HfSSe [C2/m, #12], 2D slab, 1 monolayer by LDA → calculated smallest valence-to-conduction band gap at the same k-point 0.552 eV